Crystal; Symmetry; Case; Functional; Remark; Result
Sc3Mn2PdGe3; Amm2; (010) surface, 22.5 Å film; vdW-DF2; not the ground state; "density of states within about 0.2 eV of the Fermi level 0.833 states/eV per atom; spin polarisation near the Fermi level -23.23 %; largest spin moment on one atom 2.736 μB"
(110) cubic SnPtGe surface; F4̄3m; 6.6 Å film; HSE06 hybrid DFT; doubtful: it includes the strain energy of another functional's geometry; surface energy 0.78 J/m²
(110) tetragonal Y₅Cu₄Ga surface; P4/mmm; 7.3 Å film; HSE06 hybrid DFT; doubtful: it includes the strain energy of another functional's geometry; surface energy 1.16 J/m²
ZnSiO₃ ilmenite; -; -; DSH; -; "calculated widest gap near the Fermi level 7.492 eV; calculated gap between filled and empty levels 7.492 eV"
(110) tetragonal MnCo₃Al₄ surface; P4/mmm; 4.0 Å film; DFT (PBEsol); -; "density of states within about 0.2 eV of the Fermi level 1.186 states/eV per atom; largest spin moment on one atom 2.954 μB"
cubic Na₂PdH₆; Fm3̄m; -; HSE06 hybrid DFT; -; calculated band gap 3.92 eV
trigonal TaW₃MoN₅; P3m1; -; HSE06 hybrid DFT; -; density of states within about 0.4 eV of the Fermi level 0.372 states/eV per atom
Pd3AgCu2; P-3m1; -; r2SCAN meta-GGA; -; density of states within about 0.2 eV of the Fermi level 0.447 states/eV per atom